DFT results

orthorhombic As1 Au5 Mg6 (space group Immm) by DFT-r2SCAN => ε_1 at 633 nm -22, imaginary relative permittivity (2nk) at 633 nm 17
tetragonal Pd1 Rh4 Y5 (space group P4/mmm) by DFT-r2SCAN => ε_1 at 633 nm -5.3, imaginary relative permittivity (2nk) at 633 nm 9.5
rhombohedral La4 Sn1 Zn3 (space group R-3m) by DFT-r2SCAN => ε_1 at 633 nm -2.9, imaginary relative permittivity (2nk) at 633 nm 21
cubic Al1 Cu1 Hf1 Pd1 (space group F-43m) by DFT-r2SCAN => ε_1 at 633 nm -5.1, imaginary relative permittivity (2nk) at 633 nm 15